Relaxed structures from a DFT study of Si on P's site at the P core of the Lomer edge dislocation in GaP (F-43m)

They can include metastable forms and reference structures, such as a clean host or a free molecule. Learned potentials proposed many of the starting structures, and made any amorphous part.

The defect in the dipole's cell (Ga280P279Si, charge -1), relaxed in r2SCAN:
560
Lattice="19.1433 -19.3605 -1.9294 19.1434 19.3605 1.9258 0 0 15.4207" pbc="T T T"
Ga 19.176 -17.299 -0.002
P 17.379 -15.867 -0.002
P 21.191 -15.919 -0.002
Ga 19.653 -11.772 -0.002
Ga 23.491 -11.806 -0.002
Ga 15.902 -11.673 -0.001
Ga 12.141 -11.525 -0.001
P 25.491 -10.459 -0.002
P 21.592 -10.389 -0.002
P 10.207 -10.26 -0.001
P 14.071 -10.264 -0.001
P 17.817 -10.338 -0.002
Ga 8.295 -6.416 -0.001
Ga 12.119 -6.416 -0.001
Ga 15.873 -6.309 -0.002
Ga 19.594 -6.222 -0.002
Ga 23.452 -6.209 -0.003
Ga 27.38 -6.128 -0.003
Ga 31.321 -6.128 -0.003
P 10.207 -5.16 -0.001
P 6.459 -5.023 -0.001
P 13.955 -5.023 -0.001
P 17.659 -4.839 -0.002
P 21.47 -4.828 -0.002
P 25.356 -4.774 -0.003
P 33.345 -4.774 -0.003
P 29.351 -4.661 -0.003
Ga 8.996 -1.189 -0.001
Ga 11.418 -1.189 -0.001
Ga 5.322 -0.79 0
Ga 15.091 -0.79 -0.002
Ga 1.465 -0.713 0
Ga 18.95 -0.713 -0.002
Ga 22.84 -0.667 -0.003
Ga 35.863 -0.667 -0.004
Ga 26.801 -0.577 -0.011
Ga 31.901 -0.579 -0.012
P 18.785 -18.647 1.925
Ga 21.394 -14.552 1.926
Ga 17.578 -14.506 1.924
P 23.405 -13.202 1.925
P 19.542 -13.139 1.926
P 15.83 -12.997 1.926
Ga 10.207 -8.97 1.925
Ga 14.068 -8.97 1.924
Ga 17.822 -8.998 1.925
Ga 21.597 -8.999 1.925
Ga 25.484 -9.026 1.925
P 8.273 -7.705 1.927
P 12.141 -7.705 1.926
P 15.947 -7.624 1.925
P 19.69 -7.591 1.926
P 23.53 -7.615 1.925
P 27.417 -7.567 1.925
Ga 10.207 -3.88 1.926
Ga 6.576 -3.715 1.926
Ga 13.838 -3.715 1.926
Ga 17.468 -3.482 1.925
Ga 21.291 -3.451 1.925
Ga 25.232 -3.371 1.925
Ga 33.471 -3.371 1.925
Ga 29.351 -3.223 1.925
P 8.45 -2.427 1.926
P 11.963 -2.427 1.927
P 4.916 -2.128 1.927
P 15.497 -2.128 1.926
P 19.287 -2.064 1.926
P 23.148 -2.034 1.925
P 35.553 -2.034 1.924
P 27.157 -1.929 1.925
P 31.544 -1.93 1.924
Ga 7.859 1.832 1.927
Ga 12.555 1.832 1.926
Ga 3.888 2.013 1.927
Ga 16.526 2.013 1.926
Ga 20.382 2.061 1.925
Ga 24.167 2.121 1.925
Ga 34.535 2.121 1.924
Ga 27.711 2.58 1.926
Ga 30.992 2.579 1.922
P 10.207 2.983 1.927
P 5.991 3.33 1.927
P 14.423 3.33 1.926
P 18.367 3.441 1.926
P 22.178 3.493 1.926
P 25.748 3.756 1.924
P 32.954 3.755 1.925
Si 29.351 4.143 1.924
Ga 8.268 7.414 1.927
Ga 12.146 7.414 1.927
Ga 16.066 7.554 1.926
Ga 19.905 7.588 1.926
Ga 23.655 7.688 1.925
Ga 27.416 7.836 1.925
P 10.207 8.879 1.927
P 14.066 8.901 1.927
P 17.966 8.971 1.926
P 21.74 9.023 1.925
P 25.486 9.097 1.925
Ga 19.964 13.139 1.926
Ga 23.685 13.052 1.925
Ga 16.106 13.151 1.926
P 18.087 14.532 1.926
P 21.898 14.521 1.926
P 34.039 0.782 3.85
Ga 25.675 5.093 3.841
Ga 33.026 5.093 3.841
Ga 19.162 -17.3 3.852
P 17.359 -15.868 3.852
P 21.18 -15.92 3.853
Ga 19.654 -11.772 3.853
Ga 23.491 -11.806 3.853
Ga 15.905 -11.67 3.851
Ga 12.156 -11.494 3.858
P 25.491 -10.459 3.853
P 21.592 -10.389 3.853
P 10.207 -10.251 3.858
P 17.819 -10.336 3.854
P 14.086 -10.246 3.862
Ga 8.295 -6.414 3.853
Ga 12.119 -6.414 3.853
Ga 15.873 -6.308 3.852
Ga 19.594 -6.221 3.853
Ga 23.452 -6.209 3.852
Ga 27.38 -6.128 3.853
Ga 31.321 -6.128 3.853
P 10.207 -5.159 3.854
P 6.459 -5.022 3.854
P 13.955 -5.022 3.854
P 17.659 -4.838 3.853
P 21.471 -4.828 3.853
P 25.356 -4.774 3.852
P 33.345 -4.774 3.852
P 29.351 -4.661 3.852
Ga 8.996 -1.188 3.853
Ga 11.418 -1.188 3.854
Ga 5.322 -0.79 3.854
Ga 15.091 -0.79 3.853
Ga 1.464 -0.713 3.855
Ga 18.95 -0.713 3.853
Ga 22.84 -0.667 3.853
Ga 35.862 -0.667 3.852
Ga 26.802 -0.578 3.862
Ga 31.901 -0.577 3.861
P 7.424 0.516 3.854
P 12.989 0.516 3.853
P 3.518 0.666 3.854
P 16.896 0.667 3.853
P 20.772 0.713 3.852
P 24.664 0.782 3.852
P 28.229 1.284 3.855
P 30.474 1.285 3.854
Ga 10.207 4.45 3.854
Ga 6.15 4.714 3.855
Ga 14.264 4.714 3.854
Ga 18.164 4.809 3.854
Ga 21.979 4.855 3.852
Ga 29.351 5.36 3.859
P 8.247 5.968 3.855
P 12.167 5.968 3.854
P 16.152 6.158 3.854
P 20.016 6.222 3.854
P 23.728 6.364 3.853
P 27.42 6.586 3.873
P 31.281 6.586 3.873
Ga 10.207 10.325 3.854
Ga 14.073 10.334 3.854
Ga 17.96 10.361 3.854
Ga 21.735 10.363 3.852
Ga 25.49 10.391 3.851
P 16.027 11.745 3.854
P 23.61 11.737 3.852
P 12.14 11.794 3.854
P 19.868 11.769 3.853
Ga 18.267 15.909 3.853
Ga 22.089 15.879 3.853
P 20.27 17.296 3.853
P 18.782 -18.647 5.78
Ga 21.391 -14.553 5.78
Ga 17.575 -14.508 5.779
P 23.403 -13.203 5.78
P 19.539 -13.14 5.78
P 15.831 -12.994 5.781
Ga 10.207 -8.96 5.782
Ga 14.074 -8.958 5.786
Ga 17.823 -8.996 5.781
Ga 21.598 -8.999 5.78
Ga 25.484 -9.027 5.78
P 8.271 -7.699 5.784
P 12.142 -7.699 5.783
P 15.953 -7.616 5.784
P 19.691 -7.59 5.781
P 23.531 -7.615 5.78
P 27.417 -7.568 5.78
Ga 10.207 -3.879 5.781
Ga 6.576 -3.714 5.781
Ga 13.838 -3.714 5.781
Ga 17.468 -3.48 5.78
Ga 21.29 -3.452 5.781
Ga 25.227 -3.378 5.784
Ga 33.474 -3.378 5.783
Ga 29.351 -3.231 5.784
P 8.45 -2.425 5.781
P 11.963 -2.426 5.782
P 4.916 -2.127 5.782
P 15.498 -2.127 5.781
P 19.288 -2.064 5.78
P 23.148 -2.035 5.781
P 35.553 -2.035 5.78
P 27.155 -1.943 5.787
P 31.547 -1.942 5.786
Ga 7.856 1.832 5.782
Ga 12.558 1.831 5.781
Ga 3.881 2.013 5.782
Ga 16.534 2.013 5.781
Ga 20.396 2.06 5.779
Ga 24.186 2.119 5.776
Ga 34.515 2.12 5.774
Ga 27.711 2.576 5.77
Ga 30.991 2.576 5.77
P 10.207 2.983 5.782
P 5.987 3.33 5.782
P 14.427 3.33 5.781
P 18.377 3.44 5.781
P 22.199 3.492 5.779
P 25.764 3.773 5.776
P 32.937 3.773 5.776
P 29.351 4.131 5.797
Ga 8.268 7.414 5.782
Ga 12.146 7.414 5.782
Ga 16.066 7.554 5.782
Ga 19.904 7.589 5.781
Ga 23.653 7.69 5.778
Ga 27.402 7.866 5.784
P 10.207 8.879 5.782
P 14.066 8.901 5.782
P 17.965 8.971 5.782
P 21.738 9.024 5.781
P 25.472 9.113 5.788
Ga 19.963 13.139 5.781
Ga 23.685 13.052 5.779
Ga 16.106 13.151 5.782
P 18.087 14.532 5.781
P 21.898 14.522 5.78
Ga 19.161 -17.301 7.709
P 17.358 -15.868 7.708
P 21.179 -15.92 7.708
Ga 19.652 -11.773 7.708
Ga 23.49 -11.807 7.708
Ga 15.904 -11.67 7.709
Ga 12.147 -11.504 7.709
P 25.491 -10.46 7.707
P 21.591 -10.39 7.708
P 14.078 -10.254 7.709
P 17.818 -10.336 7.709
P 10.207 -10.25 7.71
Ga 8.294 -6.41 7.71
Ga 12.12 -6.409 7.709
Ga 15.876 -6.301 7.709
Ga 19.594 -6.221 7.708
Ga 23.451 -6.212 7.709
Ga 27.379 -6.131 7.709
Ga 31.322 -6.131 7.709
P 10.207 -5.155 7.71
P 6.457 -5.019 7.71
P 13.957 -5.019 7.709
P 17.662 -4.834 7.709
P 21.471 -4.828 7.708
P 25.355 -4.778 7.71
P 33.347 -4.778 7.709
P 29.351 -4.665 7.71
Ga 8.996 -1.188 7.709
Ga 11.418 -1.188 7.71
Ga 5.321 -0.79 7.71
Ga 15.093 -0.79 7.709
Ga 1.462 -0.713 7.71
Ga 18.952 -0.713 7.708
Ga 22.839 -0.669 7.708
Ga 35.862 -0.669 7.706
Ga 26.793 -0.577 7.707
Ga 31.909 -0.577 7.706
P 7.423 0.515 7.71
P 12.99 0.515 7.709
P 3.516 0.666 7.71
P 16.898 0.666 7.708
P 20.776 0.713 7.708
P 24.663 0.784 7.707
P 34.038 0.785 7.705
P 28.231 1.295 7.706
P 30.47 1.295 7.706
Ga 10.207 4.45 7.709
Ga 6.148 4.714 7.71
Ga 14.266 4.713 7.709
Ga 18.167 4.807 7.708
Ga 21.983 4.852 7.707
Ga 25.667 5.092 7.704
Ga 33.035 5.092 7.703
Ga 29.351 5.366 7.713
P 8.246 5.968 7.709
P 12.168 5.967 7.709
P 16.154 6.157 7.709
P 20.019 6.22 7.708
P 23.726 6.367 7.707
P 27.419 6.578 7.709
P 31.282 6.579 7.709
Ga 10.207 10.324 7.71
Ga 14.074 10.333 7.709
Ga 17.96 10.361 7.709
Ga 21.735 10.364 7.708
Ga 25.484 10.402 7.712
P 16.027 11.745 7.709
P 23.605 11.744 7.711
P 12.141 11.793 7.709
P 19.867 11.77 7.709
Ga 18.268 15.908 7.709
Ga 22.089 15.88 7.707
P 20.269 17.297 7.708
P 18.782 -18.647 9.637
Ga 21.391 -14.553 9.636
Ga 17.575 -14.508 9.637
P 23.403 -13.203 9.635
P 19.539 -13.14 9.636
P 15.831 -12.994 9.637
Ga 10.207 -8.961 9.637
Ga 14.073 -8.958 9.633
Ga 17.823 -8.997 9.636
Ga 21.597 -9.001 9.635
Ga 25.484 -9.029 9.635
P 8.271 -7.699 9.636
P 12.142 -7.699 9.635
P 15.952 -7.617 9.634
P 19.69 -7.591 9.636
P 23.529 -7.618 9.635
P 27.417 -7.57 9.635
Ga 10.207 -3.878 9.638
Ga 6.576 -3.713 9.638
Ga 13.838 -3.713 9.638
Ga 17.469 -3.48 9.637
Ga 21.29 -3.452 9.636
Ga 25.228 -3.375 9.635
Ga 33.474 -3.375 9.635
Ga 29.351 -3.228 9.635
P 8.45 -2.425 9.637
P 11.963 -2.426 9.638
P 4.915 -2.127 9.638
P 15.498 -2.127 9.637
P 19.289 -2.063 9.637
P 23.149 -2.034 9.636
P 35.552 -2.034 9.635
P 27.156 -1.933 9.635
P 31.546 -1.933 9.635
Ga 7.855 1.832 9.637
Ga 12.559 1.832 9.637
Ga 3.88 2.013 9.638
Ga 16.534 2.013 9.636
Ga 20.397 2.059 9.636
Ga 24.185 2.118 9.636
Ga 34.517 2.118 9.634
Ga 27.704 2.573 9.635
Ga 30.997 2.572 9.635
P 10.207 2.983 9.637
P 5.986 3.33 9.637
P 14.428 3.33 9.637
P 18.378 3.44 9.636
P 22.199 3.492 9.636
P 25.762 3.774 9.635
P 32.939 3.774 9.635
P 29.351 4.122 9.635
Ga 8.268 7.413 9.637
Ga 12.147 7.413 9.637
Ga 16.067 7.553 9.636
Ga 19.906 7.587 9.636
Ga 23.654 7.69 9.635
Ga 27.411 7.857 9.635
P 10.207 8.878 9.637
P 14.067 8.9 9.636
P 17.967 8.969 9.636
P 21.74 9.024 9.636
P 25.479 9.106 9.636
Ga 16.107 13.148 9.638
Ga 19.963 13.139 9.636
Ga 23.681 13.059 9.636
P 18.087 14.532 9.637
P 21.895 14.526 9.636
Ga 19.162 -17.3 11.565
P 17.359 -15.868 11.565
P 21.18 -15.92 11.564
Ga 19.654 -11.772 11.564
Ga 23.491 -11.806 11.563
Ga 15.904 -11.671 11.567
Ga 12.155 -11.496 11.562
P 25.491 -10.46 11.563
P 21.592 -10.39 11.563
P 10.207 -10.251 11.561
P 17.819 -10.337 11.564
P 14.085 -10.247 11.557
Ga 8.295 -6.414 11.566
Ga 12.119 -6.414 11.566
Ga 15.873 -6.308 11.565
Ga 19.593 -6.222 11.564
Ga 23.45 -6.212 11.562
Ga 27.379 -6.131 11.562
Ga 31.322 -6.131 11.561
P 10.207 -5.159 11.565
P 6.459 -5.022 11.565
P 13.955 -5.022 11.565
P 17.659 -4.839 11.564
P 21.47 -4.829 11.563
P 25.354 -4.778 11.561
P 33.347 -4.778 11.56
P 29.351 -4.665 11.561
Ga 8.996 -1.187 11.565
Ga 11.418 -1.188 11.565
Ga 5.321 -0.79 11.566
Ga 15.093 -0.79 11.564
Ga 1.462 -0.713 11.566
Ga 18.952 -0.713 11.564
Ga 22.839 -0.669 11.564
Ga 35.862 -0.669 11.563
Ga 26.793 -0.577 11.564
Ga 31.909 -0.577 11.563
P 7.423 0.515 11.565
P 12.99 0.515 11.565
P 3.516 0.666 11.566
P 16.898 0.667 11.564
P 20.776 0.713 11.564
P 24.663 0.784 11.565
P 34.038 0.784 11.563
P 28.231 1.295 11.564
P 30.47 1.295 11.563
Ga 10.207 4.449 11.565
Ga 6.148 4.714 11.565
Ga 14.266 4.713 11.564
Ga 18.167 4.807 11.564
Ga 21.983 4.852 11.565
Ga 25.667 5.092 11.567
Ga 33.035 5.092 11.567
Ga 29.351 5.366 11.556
P 8.246 5.968 11.565
P 12.168 5.967 11.564
P 16.154 6.157 11.564
P 20.019 6.22 11.564
P 23.726 6.367 11.563
P 27.419 6.578 11.561
P 31.282 6.579 11.561
Ga 10.207 10.323 11.564
Ga 14.074 10.332 11.564
Ga 17.961 10.359 11.564
Ga 21.735 10.364 11.563
Ga 25.484 10.402 11.559
P 16.028 11.742 11.564
P 23.605 11.744 11.561
P 12.141 11.79 11.564
P 19.867 11.769 11.564
Ga 18.268 15.908 11.564
Ga 22.088 15.88 11.565
P 20.269 17.297 11.564
P 18.786 -18.647 13.492
Ga 21.394 -14.552 13.491
Ga 17.578 -14.506 13.493
P 23.405 -13.202 13.491
P 19.541 -13.139 13.491
P 15.829 -12.997 13.492
Ga 10.207 -8.97 13.494
Ga 14.068 -8.97 13.494
Ga 17.822 -8.998 13.492
Ga 21.597 -8.999 13.491
Ga 25.484 -9.027 13.49
P 8.273 -7.705 13.492
P 12.141 -7.705 13.492
P 15.947 -7.624 13.492
P 19.689 -7.591 13.491
P 23.53 -7.615 13.491
P 27.417 -7.567 13.49
Ga 10.207 -3.88 13.493
Ga 6.576 -3.715 13.493
Ga 13.838 -3.715 13.492
Ga 17.468 -3.482 13.491
Ga 21.29 -3.452 13.491
Ga 25.227 -3.377 13.487
Ga 33.475 -3.378 13.487
Ga 29.351 -3.231 13.486
P 8.45 -2.427 13.492
P 11.963 -2.427 13.492
P 4.916 -2.128 13.493
P 15.497 -2.128 13.492
P 19.287 -2.065 13.491
P 23.148 -2.035 13.491
P 35.553 -2.035 13.489
P 27.155 -1.942 13.485
P 31.547 -1.942 13.483
Ga 7.856 1.832 13.493
Ga 12.558 1.832 13.492
Ga 3.881 2.013 13.493
Ga 16.534 2.013 13.492
Ga 20.396 2.06 13.492
Ga 24.186 2.119 13.496
Ga 34.516 2.12 13.494
Ga 27.711 2.577 13.5
Ga 30.991 2.575 13.5
P 10.207 2.984 13.492
P 5.987 3.33 13.492
P 14.427 3.33 13.492
P 18.377 3.441 13.492
P 22.199 3.493 13.493
P 25.765 3.773 13.494
P 32.937 3.772 13.494
P 29.352 4.132 13.473
Ga 8.268 7.413 13.492
Ga 12.147 7.413 13.492
Ga 16.066 7.554 13.492
Ga 19.904 7.588 13.491
Ga 23.653 7.69 13.493
Ga 27.401 7.867 13.486
P 10.207 8.879 13.492
P 14.066 8.901 13.492
P 17.966 8.97 13.492
P 21.738 9.024 13.491
P 25.471 9.114 13.483
Ga 16.108 13.148 13.491
Ga 19.964 13.138 13.492
Ga 23.685 13.052 13.492
P 18.087 14.532 13.491
P 21.898 14.522 13.492
P 7.425 0.515 15.42
P 12.989 0.515 15.42
P 3.518 0.666 15.421
P 16.896 0.666 15.419
P 20.772 0.713 15.42
P 24.663 0.782 15.42
P 34.039 0.782 15.418
P 28.228 1.286 15.416
P 30.474 1.283 15.415
Ga 10.207 4.45 15.42
Ga 6.15 4.714 15.42
Ga 14.264 4.714 15.419
Ga 18.164 4.809 15.419
Ga 21.979 4.855 15.421
Ga 25.674 5.093 15.429
Ga 33.026 5.092 15.429
Ga 29.348 5.36 15.41
P 8.247 5.968 15.42
P 12.167 5.968 15.42
P 16.152 6.158 15.419
P 20.016 6.222 15.418
P 23.727 6.364 15.418
P 27.419 6.587 15.397
P 31.28 6.585 15.398
Ga 10.207 10.325 15.42
Ga 14.074 10.333 15.42
Ga 17.96 10.36 15.419
Ga 21.736 10.363 15.419
Ga 25.489 10.391 15.421
P 16.028 11.745 15.42
P 23.61 11.737 15.419
P 12.141 11.793 15.42
P 19.868 11.769 15.419
Ga 18.268 15.908 15.419
Ga 22.09 15.879 15.419
P 20.27 17.296 15.419
